A substitutional Au impurity at the Pd site in MnFe5PtPd intermetallic (No. 38) (1/4 substitution) was studied in PBEsol (remark: doubtful: it relaxed to a cell whose proportions differ from the given one's by over 8%), where its mean density of states in a window of roughly ±0.4 eV centred on EF equals 1.008 states/eV per atom, its spin polarization near EF equals -29.53 %, its M_tot per cell equals 69.31 Bohr magnetons and its maximum local spin moment equals 3.207 Bohr magnetons.
Within vdW-DF-cx, TiRuNiAl intermetallic (No. 216) is found to have a mean density of states in a window of roughly ±0.4 eV centred on EF of 0.684 states/eV per atom.
Within HSE06, Fe4Pd3Pt2 intermetallic (No. 44) is found to have a mean density of states in a window of roughly ±0.4 eV centred on EF of 0.306 states/eV per atom and a spin polarization near EF of -21.67 %.
Within r2SCAN, Pt substituting for Cu (site 4 of 4) in Ag3Cu2 (P4mm) (1 in 16) is found to have a mean density of states in a window of roughly ±0.4 eV centred on EF of 0.274 states/eV per atom.
Hf7Nb12Mo2W7C21 (R3) (far pair) was studied in PBEsol, where its mean density of states in a window of roughly ±0.4 eV centred on EF equals 0.329 states/eV per atom.
A neutral Cu-on-Pt antisite defect (4-fold site) in Ba2Pt3CuGe4 (barium platinum copper germanide) (No. 115) (30-atom supercell) was studied in PBEsol, where its mean density of states in a window of roughly ±0.4 eV centred on EF equals 0.505 states/eV per atom.
A substitutional Cl impurity at the B site (site 1 of 2) in Ta3AlB8 (tantalum aluminum boride) (No. 191) (x_Cl = 12.5%) was studied in r2SCAN (remark: doubtful: the average over energy may be far from the value at the Fermi level itself, and can even change the other way), where its mean density of states in a window of roughly ±0.4 eV centred on EF equals 0.249 states/eV per atom.
Pt2Si3 (platinum silicide) (No. 194) was studied in MS2, where its mean density of states in a window of roughly ±0.4 eV centred on EF equals 0.273 states/eV per atom.
A substitutional Ge impurity at the Mo site in MoN (molybdenum nitride) (No. 156) (1/18 substitution) was studied in r2SCAN, where its mean density of states in a window of roughly ±0.4 eV centred on EF equals 0.504 states/eV per atom.
Within LDA, a neutral Fe monovacancy in Sc4FeRh3 intermetallic (No. 139) (32-atom supercell) is found to have a mean density of states in a window of roughly ±0.4 eV centred on EF of 0.513 states/eV per atom.
Within LDA, α′-Ag3In (No. 221) is found to have a mean density of states in a window of roughly ±0.4 eV centred on EF of 0.325 states/eV per atom.
Within r2SCAN+SOC, a neutral Sn interstitial in Au3In4Sn2 (P-3m1) (36-atom cell) is found to have a mean density of states in a window of roughly ±0.4 eV centred on EF of 0.324 states/eV per atom.
Within AM05, a neutral Si monovacancy in HfPt2Si2 (hafnium platinum silicide) (No. 139) (25-atom supercell) is found to have a mean density of states in a window of roughly ±0.4 eV centred on EF of 0.498 states/eV per atom.
Ta4BiS7 (C2/m) (close pair) was studied in TM, where its mean density of states in a window of roughly ±0.4 eV centred on EF equals 0.498 states/eV per atom.
Zr5Ge4 (P63/mcm) was studied in r2SCAN, where its mean density of states in a window of roughly ±0.4 eV centred on EF equals 0.483 states/eV per atom.
Within SOGGA, a substitutional Cl impurity at the N site (site 4 of 4) in Ti5Ta3N4 (titanium tantalum nitride) (No. 99) (1/16 substitution) is found to have a mean density of states in a window of roughly ±0.4 eV centred on EF of 0.744 states/eV per atom.
Within PBEsol, a neutral N interstitial in Pd5AuCu2 intermetallic (No. 139) (32-atom supercell) is found to have a mean density of states in a window of roughly ±0.4 eV centred on EF of 0.836 states/eV per atom.
Within HSEsol, a substitutional Y impurity at the Ba site in BaNi3 intermetallic (No. 194) (1/8 substitution) is found to have a mean density of states in a window of roughly ±0.4 eV centred on EF of 0.544 states/eV per atom.
Within PBEsol, Ti5Ge3 (P-31m) is found to have a mean density of states in a window of roughly ±0.4 eV centred on EF of 0.741 states/eV per atom.
Within r2SCAN, a neutral Cu-on-Pt antisite defect (next to 4 Cu and 8 Pt) in ZrPt6Cu intermetallic (No. 123) (32-atom supercell) is found to have a mean density of states in a window of roughly ±0.4 eV centred on EF of 0.727 states/eV per atom.
Within MS-PBEl, Cl substituting for O (site 3 of 11) in Magnéli phase Ti6O11 (P-1) (1 in 22) is found to have a mean density of states in a window of roughly ±0.4 eV centred on EF of 0.297 states/eV per atom, a spin polarization near EF of 59.40 %, a M_tot per cell of 4.997 Bohr magnetons and a maximum local spin moment of 0.637 Bohr magnetons.
Within r2SCAN, a substitutional Ti impurity at the Hf site (4-fold site) in Hf3NbCN2 (No. 107) (1/15 substitution) is found to have a mean density of states in a window of roughly ±0.4 eV centred on EF of 0.412 states/eV per atom.
rock-salt ThC (Fm-3m) was studied in r2SCAN+D3(BJ), where its mean density of states in a window of roughly ±0.4 eV centred on EF equals 0.422 states/eV per atom.
A neutral Pd vacancy (site 1 of 4) in V2Pd9Bi (P4/mmm) (24-atom cell) was studied in PBEsol, where its mean density of states in a window of roughly ±0.4 eV centred on EF equals 0.947 states/eV per atom, its spin polarization near EF equals 48.14 %, its M_tot per cell equals 4.497 Bohr magnetons and its maximum local spin moment equals 1.110 Bohr magnetons.